Computed values

## potassium nickel oxide K₂NiO₂ (I4/mmm), (110) face, 11.1 Å film
LDA+U results
magnetic moment: 0.40 μB per atom